First-principles data

At the DFT (r2SCAN) level, CuIn6Sb2 in No. 189 (P-62m atomic arrangement with 42% mixed pairs) shows a V/N of 26.4 Å³/atom. According to SevenNet-l3i5 (machine-learned potential), Tl2LiAlH6 in No. 225 has a ΔE_f of 0.09 eV per atom. At the DFT (r2SCAN) level, TaNb3B4 in No. 221 (-1.6% [110] uniaxial strain) shows a mass per unit volume of 8.633 g/cc, a mean nearest-neighbour distance of 2.290 angstrom, a shortest B nearest-neighbour distance of 2.290 angstrom, a d_max from B to its first coordination shell of 2.305 angstrom and an average lateral strain of 0.425 %. At the r2SCAN+rVV10 level, Ga4BN4As in No. 160 shows a mass per unit volume of 5.567 g/cc, a mean nearest-neighbour distance of 1.899 angstrom, a unit cell dimension a of 3.008 angstrom, a cell parameter along the c axis of 48.03 angstrom and an average distance from the Ga site to the atoms in its nearest-neighbour shell of 1.904 angstrom.